According to r²SCAN+U, Sr2CoMnO6 [Fm-3m, cubic] has a density of 5.63 g/cm^3, a signed distance to the hull of all other phases (positive above) of 62 meV atom⁻¹ and a DOS at the Fermi level of 0.41 per eV per atom.
At the PBE level, sodium tetrathiotantalate [P-421c, tetragonal] shows a density of 3.30 g/cm^3, a signed distance to the hull of all other phases (positive above) of 25 meV atom⁻¹ and a cohesive energy Ec of 4.09 eV per atom.
According to r²SCAN+U+rVV10, rubidium tetrachloromanganate(II) [I4/mmm, tetragonal] has a density of 3.03 g/cm^3. In experiments on it, the density is 2.97 g/cm³ (K2NiF4 type, immersion).
According to rev-vdW-DF2, YThTeBr5 [Pm] has a density of 5.88 g/cm^3 and a signed distance to the hull of all other phases (positive above) of 80 meV atom⁻¹.